DFT results

compound	system	functional	remark	result
amorphous oxide with a metal composition of In:Ga:Zn = 2:1:3	Zn atom (bonded to 5 O; 2.81 Å from the defect) at interstitial H (charge +1; as a hydroxyl; nearest metals In at 2.7 Å, In at 2.8 Å, Zn at 2.8 Å, Zn at 2.8 Å and Ga at 3.1 Å)	LAK on r2SCAN geometries	such values missed their lab check; a learned potential made the glass; includes a lasting rearrangement of the glass	quadrupole coupling C_Q of ⁶⁷Zn -24.3 MHz
non-crystalline Ga-Zn oxide of metal composition Ga:Zn = 1:2	Zn atom (bonded to 5 O; 3.93 Å from the defect) at an O vacancy (charge +2; the missing O was bonded to 3 Zn; nearest metals Zn at 1.8 Å, Zn at 1.9 Å, Ga at 3.0 Å, Ga at 3.1 Å and Ga at 3.2 Å)	LAK on r2SCAN geometries	such values missed their lab check; a learned potential made the glass; includes a lasting rearrangement of the glass; the sign means little, as η is near 1	quadrupole coupling C_Q of ⁶⁷Zn 12.7 MHz
amorphous Ga-Zn oxide (Ga:Zn = 1:1)	Zn atom (bonded to 5 O at 2.00 to 2.13 Å), defect-free, quenched sample 5	LAK on r2SCAN geometries	such values missed their lab check; a learned potential made the glass	quadrupole coupling C_Q of ⁶⁷Zn 25.5 MHz
amorphous oxide with a metal composition of In:Ga:Zn = 1:3:6	Zn atom (bonded to 4 O; 3.65 Å from the defect) at interstitial H (charge -1; as H on metal; nearest metals Zn at 1.7 Å, Zn at 1.8 Å, Zn at 1.9 Å, Zn at 2.4 Å and Ga at 3.1 Å)	r²SCAN	such values missed their lab check; a learned potential made the glass; usually not the lowest form at this charge; includes a lasting rearrangement of the glass	quadrupole coupling C_Q of ⁶⁷Zn 34.5 MHz; field-gradient asymmetry η 0.32
non-crystalline In-Zn oxide of metal composition In:Zn = 1:3	Zn atom (neighbours O at 1.95, 1.99 and 2.07 Å; H at 1.62 Å; nearest metal Zn at 2.74 Å; 1.62 Å from the defect) at an O vacancy with one H 3.2 Å away (charge -1; as H on metal; the missing O was bonded to 4 Zn; the metals nearest to the vacant site are Zn at 1.5 Å, Zn at 1.6 Å, Zn at 2.0 Å, Zn at 2.7 Å and Zn at 3.2 Å)	LAK on r2SCAN geometries	such values missed their lab check; a learned potential made the glass; it may ionize in a larger cell; metals trap two of the electrons, and in HSE06 such forms are almost never as stable as charge +1; the sign means little, as η is near 1	quadrupole coupling C_Q of ⁶⁷Zn 11.9 MHz; field-gradient asymmetry η 0.95
a-InGaZnO4 (cooling rate 270 K/ps)	Zn atom (bonded to 4 O; to 5 O without the defect; 1.73 Å from the defect) at an O vacancy with one H 4.0 Å away (charge -1; as H on metal; the missing O was bonded to 2 In and 1 Ga; the metals nearest to the vacant site are Zn at 1.7 Å, In at 2.0 Å, In at 2.5 Å, Zn at 3.0 Å and Ga at 3.5 Å)	r²SCAN	such values missed their lab check; a learned potential made the glass; it may ionize in a larger cell; metals trap two of the electrons, and in HSE06 such forms are almost never as stable as charge +1	quadrupole coupling C_Q of ⁶⁷Zn -20.3 MHz; field-gradient asymmetry η 0.70
amorphous In-Zn oxide (In:Zn = 2:1)	Zn atom (bonded to 4 O; 3.62 Å from the defect) at an O vacancy (charge +2; the missing O was bonded to 3 In; nearest metals In at 2.0 Å, In at 2.3 Å, Zn at 3.3 Å, In at 3.3 Å and In at 3.6 Å)	HSE06 on r2SCAN geometries	such values missed their lab check; a learned potential made the glass; the structure isn't a minimum in HSE06; includes a lasting rearrangement of the glass	quadrupole coupling C_Q of ⁶⁷Zn -6.2 MHz
non-crystalline Ga-Zn oxide of metal composition Ga:Zn = 1:5	Zn atom (bonded to 4 O at 1.94 to 2.08 Å), defect-free, melt-quenched sample 3	LAK on r2SCAN geometries	such values missed their lab check; a learned potential made the glass	quadrupole coupling C_Q of ⁶⁷Zn -19.8 MHz
non-crystalline In-Zn oxide of metal composition In:Zn = 1:5	Zn atom (bonded to 4 O; 3.56 Å from the defect) at an O vacancy holding one H (charge +1; as H on metal; the missing O was bonded to 4 Zn; nearest metals Zn at 1.9 Å, Zn at 2.0 Å, Zn at 2.2 Å, Zn at 2.3 Å and Zn at 2.7 Å)	r²SCAN	such values missed their lab check; a learned potential made the glass	quadrupole coupling C_Q of ⁶⁷Zn 17.0 MHz; field-gradient asymmetry η 0.53
amorphous In-Zn oxide (In:Zn = 1:2)	Zn atom (with a share of the trapped electrons; neighbours O at 1.98, 2.03 and 2.19 Å; nearest metal Zn at 2.60 Å; 1.46 Å from the defect) at an O vacancy with one H 2.9 Å away (charge -1; as H on metal; the missing O was bonded to 4 Zn; the metals nearest to the vacant site are Zn at 1.5 Å, Zn at 1.6 Å, Zn at 1.8 Å, Zn at 2.3 Å and Zn at 3.2 Å)	r²SCAN	such values missed their lab check; a learned potential made the glass; it may ionize in a larger cell; metals trap two of the electrons, and in HSE06 such forms are almost never as stable as charge +1; the sign means little, as η is near 1	quadrupole coupling C_Q of ⁶⁷Zn 15.0 MHz; field-gradient asymmetry η 0.96
amorphous oxide with a metal composition of In:Ga:Zn = 1:3:2	Zn atom (bonded to 4 O; 3.43 Å from the defect) at interstitial H (charge -1; as H on metal; nearest metals Zn at 1.8 Å, In at 2.0 Å, Zn at 2.6 Å, Ga at 2.8 Å and Ga at 2.9 Å)	LAK on r2SCAN geometries	such values missed their lab check; a learned potential made the glass; usually not the lowest form at this charge	quadrupole coupling C_Q of ⁶⁷Zn 17.0 MHz
amorphous Ga-Zn oxide (Ga:Zn = 5:1)	Zn atom (bonded to 4 O; 2.22 Å from the defect) at an O vacancy (charge +2; the missing O was bonded to 2 Ga and 1 Zn; nearest metals Zn at 2.2 Å, Ga at 2.4 Å, Ga at 2.9 Å, Zn at 3.3 Å and Ga at 3.3 Å)	LAK on r2SCAN geometries	such values missed their lab check; a learned potential made the glass; includes a lasting rearrangement of the glass	quadrupole coupling C_Q of ⁶⁷Zn 17.7 MHz
amorphous oxide with a metal composition of In:Ga:Zn = 5:1:6	Zn atom (bonded to 4 O; to 5 O without the defect; 3.89 Å from the defect) at interstitial H (charge -1; as a hydroxyl; nearest metals In at 2.6 Å, In at 2.6 Å, In at 2.6 Å, Ga at 2.7 Å and Zn at 2.9 Å)	r²SCAN	such values missed their lab check; a learned potential made the glass; it may ionize in a larger cell; metals trap two of the electrons, and in HSE06 such forms are almost never as stable as charge +1; includes a lasting rearrangement of the glass; the sign means little, as η is near 1	quadrupole coupling C_Q of ⁶⁷Zn -15.4 MHz; field-gradient asymmetry η 0.90
non-crystalline In-Zn oxide of metal composition In:Zn = 1:1	Zn atom (bonded to 5 O; 3.72 Å from the defect) at an O vacancy (charge +2; the missing O was bonded to 3 In and 1 Zn; nearest metals In at 2.0 Å, Zn at 2.2 Å, In at 2.4 Å, In at 2.5 Å and In at 3.5 Å)	r²SCAN	such values missed their lab check; a learned potential made the glass	quadrupole coupling C_Q of ⁶⁷Zn -28.4 MHz; field-gradient asymmetry η 0.64
non-crystalline Ga-Zn oxide of metal composition Ga:Zn = 2:1	Zn atom (bonded to 4 O; 2.80 Å from the defect) at interstitial H (charge +1; as a hydroxyl; nearest metals Zn at 2.3 Å, Ga at 2.4 Å, Zn at 2.8 Å, Ga at 3.0 Å and Ga at 3.1 Å)	r²SCAN	such values missed their lab check; a learned potential made the glass	quadrupole coupling C_Q of ⁶⁷Zn -9.1 MHz; field-gradient asymmetry η 0.52
non-crystalline In-Zn oxide of metal composition In:Zn = 5:1	Zn atom (bonded to 5 O; to 4 O without the defect; 2.80 Å from the defect) at interstitial H (charge -1; as a hydroxyl; nearest metals Zn at 2.5 Å, Zn at 2.6 Å, In at 2.7 Å, In at 2.7 Å and In at 2.8 Å)	r²SCAN	such values missed their lab check; a learned potential made the glass; it may ionize in a larger cell; metals trap two of the electrons, and in HSE06 such forms are almost never as stable as charge +1	quadrupole coupling C_Q of ⁶⁷Zn 18.9 MHz; field-gradient asymmetry η 0.80
amorphous In-Ga-Zn oxide (In:Ga:Zn = 1:1:4)	Zn atom (bonded to 4 O at 1.91 to 2.09 Å) (the higher in coupling of 2 such), defect-free, quenched sample 6	r2SCAN with semicore states	such values missed their lab check; a learned potential made the glass	quadrupole coupling C_Q of ⁶⁷Zn 22.8 MHz